Q: What does DFT (PBEsol) give for BaHfAsPO8 (Cm) (+1.6% biaxial strain in the (100) plane)?
A: The energy difference ΔE with respect to the unstrained lattice is 3.285 meV atom⁻¹ and the average in-plane stress (tensile positive) is 2.351 GPa.

Q: What does BEEF-vdW give for InGa2 (I4/mmm) (+2% biaxial strain in the (001) plane) (remark: doubtful: the k-mesh, or the interpolation on it, may be too coarse)?
A: The energy difference ΔE with respect to the unstrained lattice is 2.356 meV atom⁻¹ and the average in-plane stress (tensile positive) is 0.658 GPa.

Task: estimate the GFN1-xTB (tight binding) result for monoclinic Ag9Cu (C2/m, no. 12) (ε_[001] = +2%, uniaxial).
Answer: energy difference ΔE with respect to the unstrained lattice 0.720 meV atom⁻¹ and σ_uniaxial (tensile > 0) 0.813 GPa

Task: estimate the PET-OMat-S (machine-learned potential) result for tetragonal HfZr4Zn (P4/mmm, no. 123) (biaxially strained by -0.75% in the (100) plane).
Answer: energy difference ΔE with respect to the unstrained lattice 1.151 meV atom⁻¹ and average in-plane stress (tensile positive) -1.131 GPa

Task: estimate the SevenNet-0 (machine-learned potential) result for rhombohedral RbKSrCr2O8 (R3m, no. 160) ((0001) biaxial strain, ε∥ = +4.5%, ε⊥ = 0).
Answer: energy difference ΔE with respect to the unstrained lattice 13.53 meV atom⁻¹ and average in-plane stress (tensile positive) 2.630 GPa

Q: What does PET-MAD-S 1.6 (machine-learned potential) give for hexagonal InCuAl2O4 (P-6m2, no. 187) (ε_[11-20] = -2.25%, uniaxial)?
A: The energy difference ΔE with respect to the unstrained lattice is 5.086 meV atom⁻¹ and the σ_uniaxial (tensile > 0) is -6.868 GPa.

Task: estimate the DFT (PBEsol) result for a sheet of CdBr2 (+1% uniaxial strain in its plane, at right angles to a shortest lattice vector).
Answer: energy difference ΔE with respect to the unstrained lattice 0.294 meV atom⁻¹ and uniaxial membrane stress (negative in compression) 0.253 N/m

Q: What does PET-OMAD-S (machine-learned potential) give for B2 IrAl (Pm-3m) (+0.75% uniaxial strain along [001])?
A: The energy difference ΔE with respect to the unstrained lattice is 0.549 meV atom⁻¹ and the σ_uniaxial (tensile > 0) is 1.726 GPa.

Task: estimate the PBE0 result for RbMg4Sb3 (P4/mmm) (+1% uniaxial strain along [001], other dimensions held).
Answer: energy difference ΔE with respect to the unstrained lattice 0.350 meV atom⁻¹ and σ_uniaxial (tensile > 0) 0.314 GPa

Q: What does r2SCAN+SOC give for tetragonal Y2CuZn4Ga3 (P-4m2, no. 115) (biaxially strained by -2% in the (100) plane)?
A: The energy difference ΔE with respect to the unstrained lattice is 8.742 meV atom⁻¹ and the average in-plane stress (tensile positive) is -4.024 GPa.

Task: estimate the hybrid DFT (HSE06) result for cubic Cs2NaZnF6 (Fm-3m, no. 225) ((111) biaxial strain, ε∥ = +1%, ε⊥ = 0).
Answer: energy difference ΔE with respect to the unstrained lattice 0.904 meV atom⁻¹ and average in-plane stress (tensile positive) 0.814 GPa

Q: What does SevenNet-l3i5 (machine-learned potential) give for TiNbMoCu (Pmmm) (+1% biaxial strain in the (001) plane)?
A: The energy difference ΔE with respect to the unstrained lattice is 1.120 meV atom⁻¹ and the average in-plane stress (tensile positive) is 1.109 GPa.

Task: estimate the DFT (r2SCAN) result for double perovskite Ba2YSbO6 (under +4.5% shear between [110] and [001]).
Answer: energy difference ΔE with respect to the unstrained lattice 7.262 meV atom⁻¹ and shearing stress 3.450 GPa

Q: What does DFT (r2SCAN) give for monoclinic RbSeO2F (P2_1/m, no. 11) (biaxially strained by +1.6% in the (001) plane)?
A: The energy difference ΔE with respect to the unstrained lattice is 1.038 meV atom⁻¹ and the average in-plane stress (tensile positive) is 0.740 GPa.

Q: What does PET-OMAD-S (machine-learned potential) give for orthorhombic Pb5STe2Se2 (Imm2, no. 44) (ε = +1.5% along [010], all other strain components zero)?
A: The energy difference ΔE with respect to the unstrained lattice is 2.347 meV atom⁻¹ and the σ_uniaxial (tensile > 0) is 1.625 GPa.

Task: estimate the DFT (PBEsol) result for Ta2NbSbO10 (Pm) (+4.5% biaxial strain in the (010) plane).
Answer: energy difference ΔE with respect to the unstrained lattice 31.63 meV atom⁻¹ and average in-plane stress (tensile positive) 6.865 GPa

Q: What does MACE-MPA-0 (machine-learned potential) give for rhombohedral Sn2Ge3SSe4 (R3m, no. 160) (biaxially strained by -1.2% in the (10-10) plane)?
A: The energy difference ΔE with respect to the unstrained lattice is 0.850 meV atom⁻¹ and the average in-plane stress (tensile positive) is -0.467 GPa.

Q: What does rev-vdW-DF2 give for monoclinic SnS2 (P2_1/c, no. 14) (biaxially strained by -3% in the (100) plane)?
A: The energy difference ΔE with respect to the unstrained lattice is 6.612 meV atom⁻¹ and the average in-plane stress (tensile positive) is -1.114 GPa.

Q: What does DFT (PBEsol) give for Cu2ZnSnS4 (I-4) (+2.4% biaxial strain in the (110) plane, other dimensions held)?
A: The energy difference ΔE with respect to the unstrained lattice is 11.64 meV atom⁻¹ and the average in-plane stress (tensile positive) is 3.949 GPa.

Q: What does MACE-MPA-0 (machine-learned potential) give for orthorhombic Fe2PdNi5 (Pbam, no. 55) (biaxially strained by +1% in the (001) plane)?
A: The energy difference ΔE with respect to the unstrained lattice is 1.782 meV atom⁻¹ and the average in-plane stress (tensile positive) is 2.357 GPa.

Task: estimate the PET-OMat-S (machine-learned potential) result for Li2BaSiO4 (I-42m) (-1% biaxial strain in the (100) plane).
Answer: energy difference ΔE with respect to the unstrained lattice 0.854 meV atom⁻¹ and average in-plane stress (tensile positive) -1.158 GPa

Task: estimate the SevenNet-l3i5+D3(BJ) (machine-learned potential) result for triclinic Zn2HgTe3 (P1, no. 1) (ε_[001] = -2.4%, uniaxial).
Answer: energy difference ΔE with respect to the unstrained lattice 2.014 meV atom⁻¹ and σ_uniaxial (tensile > 0) -0.977 GPa

Q: What does Stillinger-Weber (force field) give for zinc-blende GaN (ε_[110] = +1.6%, uniaxial)?
A: The energy difference ΔE with respect to the unstrained lattice is 2.552 meV atom⁻¹ and the σ_uniaxial (tensile > 0) is 4.462 GPa.

Task: estimate the SevenNet-l3i5 (machine-learned potential) result for Co4PtNi4 (I4/mmm) (-2.4% uniaxial strain along [100]).
Answer: energy difference ΔE with respect to the unstrained lattice 6.067 meV atom⁻¹ and σ_uniaxial (tensile > 0) -7.276 GPa